P1 Si1, two-dimensional crystal by PBE => lattice parameter a 3.537 Å, cell parameter along the b axis 20.58 Å, mean distance to the closest neighbouring atom 2.283 Å, geometric thickness (center to center of the outermost atoms) 4.738 Å, mean nearest-neighbour (NN) distance of phosphorus for a coordination number of 3 2.289 Å
CsRbNaScF6 (F-43m), K substituting for Cs, 1 in 4 by PBEsol => lattice parameter a 8.649 Å, average distance from the dopant site to its 12 nearest neighbors 3.004 Å, ΔV_atom/V_atom -1.594 %
Mo1 S2 Te2 W1 (Cm, no. 8) by r2SCAN+D3(BJ) => lattice parameter a 14.03 Å, cell parameter along the b axis 3.342 Å, cell length c 5.783 Å, calculated density 7.488 g/cm^3, mean distance to the closest neighbouring atom 2.505 Å, conventional unit-cell parameter β 101.4 °
berndtite (SnS2) (P-3m1, no. 164), antimony replacing tin (Sb_Sn), 1 in 9 by PBE+D3(BJ) => lattice parameter a 3.672 Å, cell length c 5.788 Å, average distance from the dopant site to its 6 nearest neighbors 2.632 Å, ΔV_atom/V_atom 0.089 %
Al2AsSb (P2), Ga substituting for Al (site 2 of 2), 1 in 12 by PBEsol => lattice parameter a 5.933 Å, cell parameter along the b axis 5.927 Å, cell length c 9.322 Å, average distance from the dopant site to its 4 nearest neighbors 2.560 Å, ΔV_atom/V_atom -0.126 %
Hg3 Se1 Te2 (P3m1, no. 156) by PBEsol => lattice parameter a 4.528 Å, cell length c 11.08 Å, calculated density 7.901 g/cm^3, mean distance to the closest neighbouring atom 2.740 Å, separation of the closest pair of atoms 2.653 Å
NbWSe4 (P-6m2), Cl substituting for Se (next to 3 Nb), 1 in 16 by rVV10 => lattice parameter a 3.414 Å, cell length c 13.08 Å, average distance from the dopant site to its 3 nearest neighbors 2.610 Å, ΔV_atom/V_atom -0.585 %
MgCu4Sn (F-43m), Bi substituting for Sn, 1 in 4 by PBE => lattice parameter a 7.133 Å, average distance from the dopant site to its 16 nearest neighbors 3.033 Å, ΔV_atom/V_atom 1.650 %
Al3 P1 Sb2 (I-4m2, no. 119) by PBE => lattice parameter a 4.234 Å, cell length c 17.93 Å, calculated density 3.671 g/cm^3, mean distance to the closest neighbouring atom 2.563 Å, separation of the closest pair of atoms 2.468 Å
B1 Nb1, (001) slab, about 8 Å thick by PBE => lattice parameter a 3.303 Å, cell parameter along the b axis 8.756 Å, mean distance to the closest neighbouring atom 2.065 Å, geometric thickness (center to center of the outermost atoms) 6.200 Å
Al1 C1 Mo1 Nb1 (P-6m2, no. 187), cadmium replacing aluminum (Cd_Al) (next to 6 Al and 6 Nb), 25% Cd by PBE => lattice parameter a 3.099 Å, cell length c 13.81 Å, average distance from the dopant site to its 12 nearest neighbors 3.095 Å, ΔV_atom/V_atom 2.620 %
HgZnTe2 (P3m1) by PBE => lattice parameter a 4.525 Å, cell length c 7.471 Å, calculated density 6.533 g/cm^3, mean distance to the closest neighbouring atom 2.737 Å, separation of the closest pair of atoms 2.684 Å
Ni1 Si2 Ti1 (Pmmm, no. 47) by PBEsol => lattice parameter a 3.500 Å, cell parameter along the b axis 3.750 Å, cell length c 3.788 Å
Mg5 O6 Zn1 (C2/m, no. 12), phosphorus replacing oxygen (P_O) (next to 4 Mg and 2 Zn), 1 in 12 by r2SCAN => lattice parameter a 16.19 Å, cell parameter along the b axis 3.026 Å, cell length c 5.299 Å, average distance from the dopant site to its 6 nearest neighbors 2.329 Å, ΔV_atom/V_atom 8.608 %
WMoO6 (P21/m), N substituting for O (site 2 of 6), 4.17% N by rev-vdW-DF2 => lattice parameter a 3.851 Å, cell parameter along the b axis 3.739 Å, cell length c 14.24 Å, average distance from the impurity site to its closest neighbour 1.740 Å, ΔV_atom/V_atom 0.537 %
Br1 Cl3 N4 Zr4, two-dimensional crystal by r2SCAN => lattice parameter a 7.120 Å, cell parameter along the b axis 8.247 Å, mean distance to the closest neighbouring atom 2.314 Å, geometric thickness (center to center of the outermost atoms) 5.821 Å, mean nearest-neighbour (NN) distance of bromine for a coordination number of 2 2.763 Å